First-principles data

Q: What does harmonic transition-state theory on RPBE//rev-vdW-DF2 give for CH3OH* → CH3* + OH* on CH2CHCHCH2-precovered Mo(110) (1.8 CH2CHCHCH2/nm²) (1.12 nm² cell) (remark: the layer has a lower arrangement that the search missed)?
A: The log10 of the forward rate constant in s⁻¹ (200 °C) is 4.3, the log10 of the forward rate constant in s⁻¹ (300 °C) is 6.0, the log10 of the forward rate constant in s⁻¹ (400 °C) is 7.2 and the log10 of the backward rate constant in s⁻¹ (300 °C, per site at unit coverages) is -7.8.

Q: What does harmonic transition-state theory on optB88-vdW//rev-vdW-DF2 give for the reaction CCCHO* → HCO* + C2* on Ir(100) (remark: the same calculation in rev-vdW-DF2 missed its lab check on barriers)?
A: The log10 of the forward rate constant in s⁻¹ (200 °C) is 5.1, the log10 of the forward rate constant in s⁻¹ (300 °C) is 6.5, the log10 of the forward rate constant in s⁻¹ (400 °C) is 7.5 and the log10 of the backward rate constant in s⁻¹ (300 °C, per site at unit coverages) is 6.6.

Q: What does harmonic transition-state theory on rev-vdW-DF2 give for the splitting of an adsorbed C2H4 molecule into 2 CH2 adspecies on Hf/N-terminated HfN(100) (remark: this method missed its lab check on barriers)?
A: The log10 of the forward rate constant in s⁻¹ (200 °C) is -3.2, the log10 of the forward rate constant in s⁻¹ (300 °C) is -0.3, the log10 of the forward rate constant in s⁻¹ (400 °C) is 1.7, the log10 of the backward rate constant in s⁻¹ (300 °C, per site at unit coverages) is 6.1 and the log10 of the reaction probability per collision from the gas (300 °C) is -8.0.

Q: What does harmonic transition-state theory on r2SCAN+rVV10//rev-vdW-DF2 give for the reaction NiCp(NO)* → Ni(NO)* + (Cp)* on Al/Ni-terminated NiAl(110) precovered with 12.8 Al per nm² (0.94 nm² cell) (remark: the same calculation in rev-vdW-DF2 missed its lab check on clean surfaces' barriers; the surface itself rearranges; may be too fast, as any rise to the separated fragments isn't counted)?
A: The log10 of the forward rate constant in s⁻¹ (200 °C) is 12.5, the log10 of the forward rate constant in s⁻¹ (300 °C) is 12.5, the log10 of the forward rate constant in s⁻¹ (400 °C) is 12.6 and the log10 of the reaction probability per collision from the gas (300 °C) is 0.0.

Q: What does harmonic transition-state theory on optB88-vdW//rev-vdW-DF2 give for the dissociation of SiHOC(CF3)(CHC(CF3)(O))* into hfac* and SiH* on the Rh(100) surface (hfac: hexafluoroacetylacetonate) (remark: the same calculation in rev-vdW-DF2 missed its lab check on barriers)?
A: The log10 of the forward rate constant in s⁻¹ (200 °C) is 9.8, the log10 of the forward rate constant in s⁻¹ (300 °C) is 10.3, the log10 of the forward rate constant in s⁻¹ (400 °C) is 10.7 and the log10 of the backward rate constant in s⁻¹ (300 °C, per site at unit coverages) is 6.3.

Task: estimate the harmonic transition-state theory on RPBE//rev-vdW-DF2 result for the dissociation of adsorbed CH2CC into adsorbed CH2 and C2 on the Al-terminated Ni2Al3(10-11) surface.
Answer: log10 of the forward rate constant in s⁻¹ (200 °C) 0.3, log10 of the forward rate constant in s⁻¹ (300 °C) 2.6, log10 of the forward rate constant in s⁻¹ (400 °C) 4.2 and log10 of the backward rate constant in s⁻¹ (300 °C, per site at unit coverages) 3.3

Q: What does harmonic transition-state theory on r2SCAN+rVV10//rev-vdW-DF2 give for the CC(O)CHC(CF)O* → CC(O)CHC(C)O* + F* step on a η2-CuAl(001) slab with Al/Cu termination, Miller indices referred to axes b < c < a (remark: the same calculation in rev-vdW-DF2 missed its lab check on barriers; the surface itself rearranges)?
A: The log10 of the forward rate constant in s⁻¹ (200 °C) is 10.7, the log10 of the forward rate constant in s⁻¹ (300 °C) is 11.2, the log10 of the forward rate constant in s⁻¹ (400 °C) is 11.5 and the log10 of the backward rate constant in s⁻¹ (300 °C, per site at unit coverages) is -7.4.

Q: What does harmonic transition-state theory on optB88-vdW//rev-vdW-DF2 give for the surface reaction Al(acac)(CH3)(ads) → Al(CH3)(ads) + acac(ads) on RuAl(110) with Al/Ru termination (acac: acetylacetonate) (remark: the same calculation in rev-vdW-DF2 missed its lab check on barriers; DFT didn't follow the whole path)?
A: The log10 of the forward rate constant in s⁻¹ (200 °C) is 6.2, the log10 of the forward rate constant in s⁻¹ (300 °C) is 7.6, the log10 of the forward rate constant in s⁻¹ (400 °C) is 8.6 and the log10 of the backward rate constant in s⁻¹ (300 °C, per site at unit coverages) is 11.8.

Q: What does harmonic transition-state theory on optB88-vdW//rev-vdW-DF2 give for the reaction SiCl2I2* → SiClI2* + Cl* on Co/Si-terminated CoSi2(110) (remark: the same calculation in rev-vdW-DF2 missed its lab check on barriers)?
A: The log10 of the forward rate constant in s⁻¹ (200 °C) is 7.7, the log10 of the forward rate constant in s⁻¹ (300 °C) is 8.8, the log10 of the forward rate constant in s⁻¹ (400 °C) is 9.5, the log10 of the backward rate constant in s⁻¹ (300 °C, per site at unit coverages) is -0.5 and the log10 of the reaction probability per collision from the gas (300 °C) is -0.1.

Task: estimate the harmonic transition-state theory on rev-vdW-DF2 result for HCHO(ads) → HCO(ads) + H(ads) on Ru(0001) at a CH2CHCHCH2 precoverage of 2.0 nm⁻² (1.02 nm² cell) (remark: this method missed its lab check on clean surfaces' barriers).
Answer: log10 of the forward rate constant in s⁻¹ (200 °C) 12.0, log10 of the forward rate constant in s⁻¹ (300 °C) 12.2 and log10 of the forward rate constant in s⁻¹ (400 °C) 12.4

Task: estimate the harmonic transition-state theory on r2SCAN+rVV10//rev-vdW-DF2 result for the surface step Al(CH3)2Br* → Al(CH3)Br* + CH3* on Al-terminated ZrAl3(110) with the D0₂₃ structure (remark: the same calculation in rev-vdW-DF2 missed its lab check on barriers; no saddle, as the path falls straight to the products).
Answer: log10 of the forward rate constant in s⁻¹ (200 °C) 12.9, log10 of the forward rate constant in s⁻¹ (300 °C) 12.9, log10 of the forward rate constant in s⁻¹ (400 °C) 12.9, log10 of the backward rate constant in s⁻¹ (300 °C, per site at unit coverages) 12.1 and log10 of the reaction probability per collision from the gas (300 °C) 0.0

Task: estimate the harmonic transition-state theory on RPBE//rev-vdW-DF2 result for CH3NH2(ads) → CH2NH2(ads) + H(ads) on tetragonal MoSi2(110) (Mo/Si termination).
Answer: log10 of the forward rate constant in s⁻¹ (200 °C) -3.7, log10 of the forward rate constant in s⁻¹ (300 °C) -1.0, log10 of the forward rate constant in s⁻¹ (400 °C) 1.0, log10 of the backward rate constant in s⁻¹ (300 °C, per site at unit coverages) 4.0 and log10 of the reaction probability per collision from the gas (300 °C) -12.2

Task: estimate the harmonic transition-state theory on r2SCAN+rVV10//rev-vdW-DF2 result for the reaction Al(hfac)I2* → AlI2* + hfac* on Al/Cu-terminated θ-CuAl2(101) (hfac: hexafluoroacetylacetonate) (remark: the same calculation in rev-vdW-DF2 missed its lab check on barriers; DFT didn't follow the whole path).
Answer: log10 of the forward rate constant in s⁻¹ (200 °C) 6.0, log10 of the forward rate constant in s⁻¹ (300 °C) 7.3, log10 of the forward rate constant in s⁻¹ (400 °C) 8.2 and log10 of the reaction probability per collision from the gas (300 °C) 0.0

Task: estimate the harmonic transition-state theory on r2SCAN+rVV10//rev-vdW-DF2 result for dissociation of adsorbed MoI3 into MoI2* and I* on Si-terminated Mo5Si3(110) (remark: the same calculation in rev-vdW-DF2 missed its lab check on barriers; close to its periodic image, so may depend on the cell's size; the barrier may be too low, as DFT didn't follow the whole path).
Answer: log10 of the forward rate constant in s⁻¹ (200 °C) 9.0, log10 of the forward rate constant in s⁻¹ (300 °C) 9.6, log10 of the forward rate constant in s⁻¹ (400 °C) 10.0 and log10 of the backward rate constant in s⁻¹ (300 °C, per site at unit coverages) 4.8

Task: estimate the harmonic transition-state theory on RPBE//rev-vdW-DF2 result for SiFCH3* → CH3* + SiF* on the Ni/Si-terminated NiSi(010) surface (b < a < c).
Answer: log10 of the forward rate constant in s⁻¹ (200 °C) 4.5, log10 of the forward rate constant in s⁻¹ (300 °C) 5.8, log10 of the forward rate constant in s⁻¹ (400 °C) 6.7 and log10 of the backward rate constant in s⁻¹ (300 °C, per site at unit coverages) 3.4